DFT results

* tetragonal ordered Zr0.5Ti0.5PdCuAl in P-4m2, uniaxial [001] strain of +2.25%, laterally clamped: HSE computed bandgap energy 0.00 eV
* rhombohedral Mo2Nb3Ta2 in R-3m: HSE computed bandgap energy 0.00 eV